Computed values

Formula; Symmetry; System; Theory; Ground-state partial charge on arsenic from Bader analysis [e]
4H-SiC; P63mc; As on Si's site next to Mg on Si's site, 4H polytype, charge -1, on the Si site with 4 C at 1.88 to 1.89 Å, atom: As with 4 C at 1.85 to 1.94 Å, part of the defect; r²SCAN; 1.36
Ge; -; sulfur-arsenic pair (S_Ge–As_Ge), at the measured lattice, charge +1, atom: As with 3 Ge at 2.45 Å, part of the defect; r²SCAN; -0.33